When InScGaN3 [Cm] is calculated with DFT-PBEsol (remark: doubtful: the cell and its end members may not have kept one structure), the energy of mixing from InGa2N3 and InSc2N3 in the Cm structure is 60.74 meV/atom.